Formula	System	Theory	Remark	Result
non-crystalline SiC:H (29 at.% Si, 38 at.% C and 33 at.% H, 2.379 g/cm3)	-	r2SCAN+rVV10	a learned potential made the glass; this method failed its lab check; its conductivities tend to be low	κAF(300 K) 1.02 W m-1 K-1; heat diffusivity at 300 K 0.500 mm²/s
non-crystalline Zr2Al2O7	Ag incorporated on the Al site, averaged over sites	HSE	this method failed its lab check; a learned potential made the glass	donor level (+/0) above Ev 1.14 eV; donor level (+/0) below Ec 4.13 eV; acceptor level (0/-) above Ev 2.01 eV; acceptor level (0/-) below Ec 3.26 eV; double acceptor level (-/2-) above Ev 2.34 eV; double acceptor level (-/2-) below Ec 2.94 eV
non-crystalline Sn–Ga–Zn–O (17.4 at.% Sn, 16.7 at.% Ga, 3 at.% Zn and 62.9 at.% O)	-	r2SCAN+rVV10	a learned potential made the glass; this method failed its lab check; its conductivities tend to be low	κAF(300 K) 0.851 W m-1 K-1; heat diffusivity at 300 K 0.333 mm²/s
non-crystalline Nb–Ta–O (15.1 at.% Nb, 13.4 at.% Ta and 71.4 at.% O)	-	r²SCAN	a learned potential made the glass	ε(0) 21.845
amorphous Nb2O5	O vacancy, mean over sites	HSE	this method failed its lab check; a learned potential made the glass; only 1 of 6 sites gave a value	effective correlation energy U_eff at q = -1 -0.07 eV
non-crystalline Al–Hf–Lu–O (28.7 at.% Al, 6.2 at.% Hf, 3.9 at.% Lu and 61.2 at.% O)	-	r²SCAN	a learned potential made the glass	ε(0) 11.316
non-crystalline Hf–Sc–O–N (26 at.% Hf, 11.7 at.% Sc, 48 at.% O and 14.3 at.% N)	-	r2SCAN+rVV10	a learned potential made the glass	mean Born effective charge of hafnium 4.87 e; mean Born effective charge of nitrogen -3.20 e; mean Born effective charge of oxygen -2.62 e; mean Born effective charge of scandium 3.81 e
amorphous In59Zn41 oxide	-	r2SCAN+rVV10	a learned potential made the glass	harmonic specific heat at 500 K 0.455 J/g·K; harmonic specific heat at 600 K 0.467 J/g·K
non-crystalline GeTeSe (atomic ratio Ge:Te:Se = 17:9:74)	-	r2SCAN+rVV10	a learned potential made the glass; this method failed its lab check; its conductivities tend to be low	harmonic (Allen-Feldman) thermal conductivity at 600 K 0.130 W m-1 K-1
a-FeHfB (atomic ratio Fe:Hf:B = 75:10:15)	-	r²SCAN	a learned potential made the glass	harmonic specific heat at 500 K 0.383 J/g·K; harmonic specific heat at 600 K 0.388 J/g·K
non-crystalline Hf–Ti–Zr–Al–O (19.9 at.% Hf, 7.8 at.% Ti, 3.4 at.% Zr, 2.7 at.% Al and 66.2 at.% O)	-	r2SCAN+rVV10	a learned potential made the glass	ρ 7.552 g/cm³; elastic modulus 148.658 GPa; average cation coordination number 6.256; average bond length d_avg 2.063 Å; formation energy relative to the pure elements -3.590 eV per atom
non-crystalline Al–Sn–Zn–O (14.5 at.% Al, 14.1 at.% Sn, 10.6 at.% Zn and 60.7 at.% O)	-	r2SCAN+rVV10	a learned potential made the glass	ρ 5.252 g/cm³; elastic modulus 131.966 GPa; average cation coordination number 4.983; average bond length d_avg 1.962 Å; formation energy relative to the pure elements -2.252 eV per atom
non-crystalline Si–Y–Ti–O (23 at.% Si, 9.1 at.% Y, 2.8 at.% Ti and 65.2 at.% O)	-	r²SCAN	a learned potential made the glass	energy of formation (E_form) -3.151 eV per atom
non-crystalline Zn–In–W–O (25.5 at.% Zn, 12.8 at.% In, 4.3 at.% W and 57.4 at.% O)	-	r2SCAN+rVV10	a learned potential made the glass	ρ 6.35 g/cm³
amorphous Ge22In9Te69	-	r2SCAN+rVV10	a learned potential made the glass	ρ 5.587 g/cm³; elastic modulus 22.805 GPa; mean coordination number (MCN) 2.813; average bond length d_avg 2.754 Å; formation energy relative to the pure elements -0.022 eV per atom
non-crystalline Ti–Hf–O (18.3 at.% Ti, 15 at.% Hf and 66.7 at.% O)	-	r2SCAN+rVV10	a learned potential made the glass	high-frequency relative permittivity (ε∞) 5.07; static permittivity εs 24.5